Computed values

crystal, system, functional, remark, desorption energy of the etch product [eV]
amorphous HfF4, "reaction Hf(acac)3* + F* → Hf vacancy + HfF(acac)3(g) at a top Hf atom (originally bonded to 6 F), 1.39 nm² cell", RPBE//r2SCAN+rVV10, not checked against measurements; a state may be metastable; crowded by its periodic images; includes a rearrangement of the surface; one site of one small amorphous model, -0.93
fluorinated monoclinic HfO2(-111) surface at a F coverage of 18.3 nm⁻², "reaction Hf(NH2)2* + 2 F* → Hf vacancy + HfF2(NH2)2(g) at a top Hf atom (originally bonded to already come out onto the surface, 6.3 Å from its site, and has 6 F), in a rebuilt form of the surface, 1.31 nm² cell", ωB97M-V//r2SCAN+rVV10, "not checked against measurements; the surface has many rebuilt forms, and lower ones may exist; the surface is metastable, as it has a lower form", 3.69
delta-ZnCl2 (100), "reaction Zn* + 2 Cl* → Zn vacancy + ZnCl2(g) at a top Zn atom (originally bonded to 4 Cl), 1.82 nm² cell", HSE06-D3(BJ)//r2SCAN+rVV10, not checked against measurements, 2.62
F-terminated α-Al2O3(0001) (10.2 F/nm²), "reaction AlBr* + 2 F* → Al vacancy + AlF2Br(g) at a top Al atom (originally bonded to 3 F and 3 O), in a rebuilt form of the surface, 1.37 nm² cell", HSE06-D3(BJ)//r2SCAN+rVV10, "not checked against measurements; the starting site has a lower form; the surface has many rebuilt forms, and lower ones may exist", 4.62
(100) HfF4 surface, "reaction Hf(C2H5)2* + 2 F* → Hf vacancy + HfF2(C2H5)2(g) at a top Hf atom (originally bonded to 6 F), 1.52 nm² cell", HSE06-D3(BJ)//r2SCAN+rVV10, not checked against measurements, 3.05
fivefold site of GaF3(01-12), "reaction Ga(CH3)2* + F* → Ga vacancy + GaF(CH3)2(g) at a top Ga atom (originally bonded to 5 F), 2.01 nm² cell", rev-vdW-DF2//r2SCAN+rVV10, not checked against measurements; a state may be metastable, 2.29
amorphous form of AlOF, "reaction Al(HCOO)2* + F* → Al vacancy + AlF(HCOO)2(g) at a top Al atom (originally bonded to 4 F and 2 O), in a rebuilt form of the surface, 1.39 nm² cell", ωB97M-V//r2SCAN+rVV10, not checked against measurements; a state may be metastable; one site of one small amorphous model, 6.06
(0001) LaF3 surface, "reaction La(HCOO)3* → La vacancy + La(HCOO)3(g) at a top La atom (originally bonded to 9 F), 1.33 nm² cell", rev-vdW-DF2//r2SCAN+rVV10, not checked against measurements, 5.33
LiF(100), "reaction Li(NMe2)* → Li vacancy + Li(NMe2)(g) at a top Li atom (originally bonded to 5 F), 1.18 nm² cell", r2SCAN+rVV10, not checked against measurements, 2.90
β-ZrF4 (100) surface, "reaction Zr(NH2)3* + F* → Zr vacancy + ZrF(NH2)3(g) at a top Zr atom (originally bonded to 6 F), 1.54 nm² cell", RPBE//r2SCAN+rVV10, not checked against measurements; a state may be metastable, 1.35
fluorinated bixbyite In2O3(111) with 3.4 F/nm², "reaction In(CH3)3* → In vacancy + In(CH3)3(g) at a top In atom (originally bonded to 3 O and 3 F), 1.78 nm² cell", rev-vdW-DF2//r2SCAN+rVV10, not checked against measurements; a state may be metastable, 1.29
"fluorinated ZnO(10-10) in the wurtzite structure, 11.9×10¹⁴ F/cm²", "reaction Zn(OCH3)* + F* → Zn vacancy + ZnF(OCH3)(g) at a top Zn atom (originally bonded to 4 F and 1 O), 1.34 nm² cell", r2SCAN+rVV10, "not checked against measurements; the surface is metastable, as it has a lower form", 3.16
α-AlF3(01-12) at its fivefold site, "reaction Al(CH3)3* → Al vacancy + Al(CH3)3(g) at a top Al atom (originally bonded to 5 F), 1.92 nm² cell", rev-vdW-DF2//r2SCAN+rVV10, not checked against measurements; a state may be metastable; includes a rearrangement of the surface, 1.94
(10-14) MgCl2 surface, "reaction MgBr* + Cl* → Mg vacancy + MgClBr(g) at a top Mg atom (originally bonded to 5 Cl), 1.56 nm² cell", HSE06-D3(BJ)//r2SCAN+rVV10, not checked against measurements, 3.45
fluorinated monoclinic HfO2(-111) surface at a F coverage of 18.3 nm⁻², "reaction Hf(NMe2)3* + F* → Hf vacancy + HfF(NMe2)3(g) at a top Hf atom (originally bonded to already come out onto the surface, 6.3 Å from its site, and has 6 F), in a rebuilt form of the surface, 1.31 nm² cell", ωB97M-V//r2SCAN+rVV10, "not checked against measurements; the surface has many rebuilt forms, and lower ones may exist; the surface is metastable, as it has a lower form", 3.24
(001) CuCl2 surface, "reaction Cu(py)* + 2 Cl* → Cu vacancy + CuCl2(py)(g) (py = pyridine) at a top Cu atom (originally bonded to 4 Cl), 1.67 nm² cell", RPBE//r2SCAN+rVV10, not checked against measurements; a lower magnetic state may exist; a state may be metastable; its electronic state is in doubt, 0.12
(10-14) NiCl2 surface, "reaction Ni(DME)* + 2 Cl* → Ni vacancy + NiCl2(DME)(g) (DME = 1,2-dimethoxyethane) at a top Ni atom (originally bonded to 5 Cl), 1.44 nm² cell", HSE06-D3(BJ)//r2SCAN+rVV10, not checked against measurements, 2.97
(110) ZnF2 surface, "reaction ZnCl2* → Zn vacancy + ZnCl2(g) at a top Zn atom (originally bonded to 5 F), 1.65 nm² cell", r2SCAN+rVV10, not checked against measurements; a state may be metastable, 3.27
(111) CaF2 surface, "reaction Ca(acac)* + F* → Ca vacancy + CaF(acac)(g) at a top Ca atom (originally bonded to 7 F), 1.52 nm² cell", RPBE//r2SCAN+rVV10, not checked against measurements, 3.23
Ir(111) with an adatom, "reaction Ir(acac)2* → Ir(acac)2(g) at the added Ir atom (originally bonded to 3 Ir), 1.59 nm² cell", RPBE//r2SCAN+rVV10, not checked against measurements, 0.21
InF3(01-12), "reaction In(acac)3* → In vacancy + In(acac)3(g) at a top In atom (originally bonded to 6 F), 1.17 nm² cell", r2SCAN+rVV10, not checked against measurements; a state may be metastable; crowded by its periodic images, 2.86
CoCl2(10-14), "reaction Co(NH3)2* + 2 Cl* → Co vacancy + CoCl2(NH3)2(g) at a top Co atom (originally bonded to 5 Cl), 1.49 nm² cell", r2SCAN+rVV10, not checked against measurements; another spin state is close in energy, 2.44